Task: estimate the LDA+U result for V2MgO5 [Cmcm] (12 GPa).
Answer: largest atomic spin magnetic moment 0.998 Bohr magnetons

Task: estimate the revTPSS result for VLiPO5 [Pnma].
Answer: largest atomic spin magnetic moment 0.974 Bohr magnetons

Q: What does LDA give for Rb2MnCl6 [Fm-3m] (spins up-up-down-down)?
A: The largest atomic spin magnetic moment is 2.686 Bohr magnetons and the energy relative to the solution from a ferromagnetic initial guess is -11.15 meV per Mn atom.

Q: What does PBEsol give for CrLaCl2F4 [I4/mmm] ((001) plane strained biaxially by +2%, remaining dimensions unchanged)?
A: The largest atomic spin magnetic moment is 2.794 Bohr magnetons, the E_MCA (positive: easy axis, negative: easy plane) is 0.005 meV atom⁻¹, the magnetocrystalline anisotropy energy density (positive for an easy axis) is 0.038 MJ/m³, the m_L (most magnetic element) is -0.046 Bohr magnetons, the strain energy per atom is 9.465 meV atom⁻¹ and the average in-plane stress (tensile positive) is 3.552 GPa.

Task: estimate the N12 result for ZnMnIn2F6 [Fm-3m].
Answer: largest atomic spin magnetic moment 4.515 Bohr magnetons

Q: What does PBEsol+SOC give for UNi2P2O10 [P-1]?
A: The largest atomic spin magnetic moment is 1.558 Bohr magnetons and the largest single-atom μ_orb (magnitude) is 0.160 Bohr magnetons.

Task: estimate the r2SCAN+rVV10 result for NiMn2O8 [P-3] (collinear up-up-down state).
Answer: largest atomic spin magnetic moment 1.429 Bohr magnetons and energy relative to the FM-initialized state -0.086 meV per Ni atom

Task: estimate the mBEEF result for Mg5PrLu2 [I4/mmm].
Answer: largest atomic spin magnetic moment 2.316 Bohr magnetons